Simulation summary

DFT-r2SCAN predicts that ThTc2B2 (Fddd) (remark: the magnetic order is undecided) has a largest atom-resolved magnetic moment of 0.20 μ_B, a magnetic polarization J of 0.08 T, a modulus of the electron spin polarization P(E_F) of 23 % and an energy of the lowest non-ferromagnetic order relative to the ferromagnetic state of 2 meV per magnetic atom.
DFT-HSE06 gives CuMgInTe3 (Cm, monoclinic) a calculated energy gap of 1.42 eV.
r2SCANh gives Mg8Cd15Zn8PdO32 (C2/m, monoclinic) a calculated energy gap of 1.09 eV.
DFT-r2SCAN gives Zr5Pt2In4 (Pnma, orthorhombic) a modulus of rigidity (G) of 56 GPa and an E of 146 GPa.
r2SCAN+rVV10 predicts that Mg26BeO27 (Fm-3m, cubic) has a net magnetic moment μ of 0.00 μB/atom.
the study of a defect (r2SCAN, against HSE06's band edges, with one trapped carrier's self-interaction removed) gives V_O in TiSn2O6 (Pnn2, orthorhombic) a formation energy of V_O at midgap in the O-poor limit of -0.28 eV.
r2SCANh gives Ca7Ta16TeO48 (I4/mmm, tetragonal) a calculated energy gap of 1.85 eV.
DFT-r2SCAN gives Na2ZnO2 (P21/c) a volume of 12.9 Å^3/atom.
DFT-r2SCAN gives Co2Ni7Si3 (P4/mmm, tetragonal) a volumetric mass density of 8.11 g/cm^3, an energy relative to competing phases of 30 meV atom⁻¹, a cohesive energy per atom of 5.05 eV/atom and a N(E_F) of 0.30 per eV per atom.
DFT-r2SCAN predicts that Mg6Hf13N19 (R-3, rhombohedral) has a volume of 11.3 Å^3/atom.
DFT-r2SCAN gives Co2WN3 (Imm2) a volume of 11.3 Å^3/atom.
DFT-r2SCAN gives Mg2IrGa (P6_3/mmc, hexagonal) an incompressibility of 104 GPa.